Computed values

[collision-limit rate theory on PW6B95-D3(BJ)//ωB97X-D3(BJ)] exchange reaction YCl3(g) + Al(N(CH3)2)3(g) → Y(N(CH3)2)Cl2(g) + Al(N(CH3)2)2Cl(g) (remark: not checked against measurements; no saddle was found, and the real rate may be far lower; the pair may be trapped as a complex): decadic logarithm of an upper limit on the reaction rate constant in cm³ per molecule per second at 100 °C in the high-pressure limit = -11.7, decadic logarithm of an upper limit on the reaction rate constant in cm³ per molecule per second at 200 °C in the high-pressure limit = -11.0, decadic logarithm of an upper limit on the reaction rate constant in cm³ per molecule per second at 300 °C in the high-pressure limit = -10.6, decadic logarithm of an upper limit on the reaction rate constant in cm³ per molecule per second at 400 °C in the high-pressure limit = -10.3
[collision-limit rate theory on PBE0-D3(BJ)//ωB97X-D3(BJ)] vapor-phase ligand metathesis of AlHF2 with BH3 giving AlH2F and BH2F (remark: not checked against measurements; no saddle was found, and the real rate may be far lower; the pair may be trapped as a complex): decadic logarithm of an upper limit on the reaction rate constant in cm³ per molecule per second at 100 °C in the high-pressure limit = -13.1, decadic logarithm of an upper limit on the reaction rate constant in cm³ per molecule per second at 200 °C in the high-pressure limit = -12.1, decadic logarithm of an upper limit on the reaction rate constant in cm³ per molecule per second at 300 °C in the high-pressure limit = -11.5, decadic logarithm of an upper limit on the reaction rate constant in cm³ per molecule per second at 400 °C in the high-pressure limit = -11.1
[collision-limit rate theory on r2SCAN-D4//ωB97X-D3(BJ)] reaction of AlH2F with H2 to form AlH3 and HF in the gas phase (remark: the same calculation in ωB97M-V missed its lab check on rates; no saddle was found, and the real rate may be far lower): decadic logarithm of an upper limit on the reaction rate constant in cm³ per molecule per second at 100 °C in the high-pressure limit = -34.6, decadic logarithm of an upper limit on the reaction rate constant in cm³ per molecule per second at 200 °C in the high-pressure limit = -29.1, decadic logarithm of an upper limit on the reaction rate constant in cm³ per molecule per second at 300 °C in the high-pressure limit = -25.5, decadic logarithm of an upper limit on the reaction rate constant in cm³ per molecule per second at 400 °C in the high-pressure limit = -23.0
[collision-limit rate theory on r2SCAN-D4//ωB97X-D3(BJ)] the gas-phase protolysis HfHF3 + H2 → HfH2F2 + HF (remark: the same calculation in ωB97M-V missed its lab check on rates; no saddle was found, and the real rate may be far lower): decadic logarithm of an upper limit on the reaction rate constant in cm³ per molecule per second at 100 °C in the high-pressure limit = -40.5, decadic logarithm of an upper limit on the reaction rate constant in cm³ per molecule per second at 200 °C in the high-pressure limit = -33.6, decadic logarithm of an upper limit on the reaction rate constant in cm³ per molecule per second at 300 °C in the high-pressure limit = -29.1, decadic logarithm of an upper limit on the reaction rate constant in cm³ per molecule per second at 400 °C in the high-pressure limit = -26.0
[collision-limit rate theory on r2SCAN-D4//ωB97X-D3(BJ)] vapor-phase ligand metathesis of ScBr3 with Ga(CH3)3 giving Sc(CH3)Br2 and Ga(CH3)2Br (remark: not checked against measurements; no saddle was found, and the real rate may be far lower): decadic logarithm of an upper limit on the reaction rate constant in cm³ per molecule per second at 100 °C in the high-pressure limit = -16.5, decadic logarithm of an upper limit on the reaction rate constant in cm³ per molecule per second at 200 °C in the high-pressure limit = -14.7, decadic logarithm of an upper limit on the reaction rate constant in cm³ per molecule per second at 300 °C in the high-pressure limit = -13.5, decadic logarithm of an upper limit on the reaction rate constant in cm³ per molecule per second at 400 °C in the high-pressure limit = -12.6
[collision theory for hard spheres 5 Å across] insertion reaction RhCl(CO)2 + SiHCl → Rh(SiHCl2)(CO)2 in the gas phase (remark: not checked against measurements; no saddle was found, and the real rate may be far lower; may be far slower at low pressure): decadic logarithm of an upper limit on the reaction rate constant in cm³ per molecule per second at 100 °C in the high-pressure limit = -9.5, decadic logarithm of an upper limit on the reaction rate constant in cm³ per molecule per second at 200 °C in the high-pressure limit = -9.4, decadic logarithm of an upper limit on the reaction rate constant in cm³ per molecule per second at 300 °C in the high-pressure limit = -9.4, decadic logarithm of an upper limit on the reaction rate constant in cm³ per molecule per second at 400 °C in the high-pressure limit = -9.4
[collision-limit rate theory on CCSD(T)//ωB97X-D3(BJ)] the gas-phase protolysis HfH2Cl2 + H2 → HfH3Cl + HCl (remark: the same calculation in ωB97M-V missed its lab check on rates; no saddle was found, and the real rate may be far lower): decadic logarithm of an upper limit on the reaction rate constant in cm³ per molecule per second at 100 °C in the high-pressure limit = -37.8, decadic logarithm of an upper limit on the reaction rate constant in cm³ per molecule per second at 200 °C in the high-pressure limit = -31.5, decadic logarithm of an upper limit on the reaction rate constant in cm³ per molecule per second at 300 °C in the high-pressure limit = -27.4, decadic logarithm of an upper limit on the reaction rate constant in cm³ per molecule per second at 400 °C in the high-pressure limit = -24.6
[collision-limit rate theory on r2SCAN-D4//ωB97X-D3(BJ)] gas-phase insertion ScCp2Cl + SiCl2 → Sc(SiCl3)Cp2 (remark: the same calculation in ωB97M-V missed its lab check on rates; no saddle was found, and the real rate may be far lower; may be far slower at low pressure; the bond is only partly broken in the product): decadic logarithm of an upper limit on the reaction rate constant in cm³ per molecule per second at 100 °C in the high-pressure limit = -9.6, decadic logarithm of an upper limit on the reaction rate constant in cm³ per molecule per second at 200 °C in the high-pressure limit = -9.5, decadic logarithm of an upper limit on the reaction rate constant in cm³ per molecule per second at 300 °C in the high-pressure limit = -9.5, decadic logarithm of an upper limit on the reaction rate constant in cm³ per molecule per second at 400 °C in the high-pressure limit = -9.4
[collision-limit rate theory on r2SCAN-D4//ωB97X-D3(BJ)] vapor-phase ligand metathesis of ScHBr2 with AlH3 giving ScH2Br and AlH2Br (remark: not checked against measurements; no saddle was found, and the real rate may be far lower; the pair may be trapped as a complex): decadic logarithm of an upper limit on the reaction rate constant in cm³ per molecule per second at 100 °C in the high-pressure limit = -18.7, decadic logarithm of an upper limit on the reaction rate constant in cm³ per molecule per second at 200 °C in the high-pressure limit = -16.5, decadic logarithm of an upper limit on the reaction rate constant in cm³ per molecule per second at 300 °C in the high-pressure limit = -15.0, decadic logarithm of an upper limit on the reaction rate constant in cm³ per molecule per second at 400 °C in the high-pressure limit = -14.0
[collision-limit rate theory on PW6B95-D3(BJ)//ωB97X-D3(BJ)] reaction of TiH2Cl2 with H2 to form TiH3Cl and HCl in the gas phase (remark: the same calculation in ωB97M-V missed its lab check on rates; no saddle was found, and the real rate may be far lower): decadic logarithm of an upper limit on the reaction rate constant in cm³ per molecule per second at 100 °C in the high-pressure limit = -36.3, decadic logarithm of an upper limit on the reaction rate constant in cm³ per molecule per second at 200 °C in the high-pressure limit = -30.3, decadic logarithm of an upper limit on the reaction rate constant in cm³ per molecule per second at 300 °C in the high-pressure limit = -26.5, decadic logarithm of an upper limit on the reaction rate constant in cm³ per molecule per second at 400 °C in the high-pressure limit = -23.8
[collision-limit rate theory on ωB97M-V//ωB97X-D3(BJ)] gas-phase protolysis ScCp2Cl + N2H4 → Sc(NH2NH)Cp2 + HCl (remark: this method missed its lab check on rates; no saddle was found, and the real rate may be far lower): decadic logarithm of an upper limit on the reaction rate constant in cm³ per molecule per second at 100 °C in the high-pressure limit = -22.9, decadic logarithm of an upper limit on the reaction rate constant in cm³ per molecule per second at 200 °C in the high-pressure limit = -20.3, decadic logarithm of an upper limit on the reaction rate constant in cm³ per molecule per second at 300 °C in the high-pressure limit = -18.6, decadic logarithm of an upper limit on the reaction rate constant in cm³ per molecule per second at 400 °C in the high-pressure limit = -17.3